DFT results

Compound, Space group, Case, Theory, Result, expt.
Cs4CaI6, R-3c, -, r2SCAN+rVV10, net spin moment 0.0 Bohr magnetons per atom, -
AlSe₂Tl, No. 140, -, DD-r2SCANH with spin-orbit coupling, calculated band-gap energy 1.2 eV, -
MnGa14AlO24, P1, -, r2SCAN, calculated band-gap energy 1.0 eV, -
Ge₂Ni₇Zn₆(110) surface, No. 227, -, RPBE, RPBE adsorption energy of COOH -0.74 eV; RPBE adsorption energy of HCOO -1.11 eV; difference in adsorption energies ΔΔE_ads(COOH − HCOO) at the RPBE level 0.373 eV, -
Al₄NiSr, No. 51, -, r2SCAN, mean E_vac for a set of vacancies 1.07 eV, -
Cr3Si-type PtV₃, -, -, r2SCAN, K0 212 GPa, -
ordered Sr₀.₅Ca₀.₅I₂, No. 10, -, r2SCAN+rVV10, K0 13 GPa, -
Ba₄Pd, No. 10, -, r2SCAN+rVV10, K0 11 GPa, -
Au₂Sc₂Tl, No. 127, -, r2SCAN+rVV10, formation energy -0.7 eV atom⁻¹, -
La₁₁O₂₆V₄, No. 2, -, r2SCAN, K0 94 GPa, -
SbSe2, C2/m, -, optB86b-vdW, V/N 27 Å³/atom, -
AlMg₈(301̄) surface, No. 12, -, r2SCAN+rVV10, work function Φ 3.7 eV, -
AlB2-type zirconium diboride(112̄2) surface, -, -, r2SCAN, work function Φ 3.7 eV, "ZrB2 (P6/mmm): work function = 3.67 eV (extrapolated to 0 K; increases linearly with temperature, thermionic emission)"
Br₃CdIn, No. 62, -, HSE06, "calculated smallest direct band-gap energy Eg,dir 2.91 eV; calculated band gap with SOC 2.64 eV", -
aluminum monosulfide, No. 160, -, r2SCAN+rVV10, formation energy -1.0 eV atom⁻¹, -
OsGa3, P42/mnm, no spin, r2SCAN, volumetric mass density 9.30 g/cc; cohesion energy 4.45 eV atom⁻¹, -
MnPt₂Ti, No. 123, -, r2SCAN, V/N 15 Å³/atom, -
Sc3GeN2, P63/mmc, -, r2SCAN+rVV10, formation energy -1.8 eV atom⁻¹, -
Ag₂HgO₂, No. 96, -, HSE06, "calculated smallest direct band-gap energy Eg,dir 1.39 eV; calculated band gap with SOC 1.38 eV", -
GdTe₆U, No. 38, -, r2SCAN+rVV10, energy of exfoliation 23.6 meV/Å^2; E_exf (no vdW term) 6.26 meV/Å^2, -
Sb₃Sc₄Se, No. 65, -, r2SCAN+rVV10, V/N 24 Å³/atom, -
wurtzite ZnSe, P63mc, Au on Zn's site, "the study of a defect (r2SCAN, against HSE06's band edges, with one trapped carrier's self-interaction removed)", mid-gap defect formation energy in the most favourable chemical-potential limit 0.88 eV, -
Ca₈Y, No. 139, -, r2SCAN, formation energy 0.1 eV atom⁻¹, -
BaHgO2, R-3m, "neutral O vacancy, O-rich", r2SCAN, energy of formation 2.4 eV, -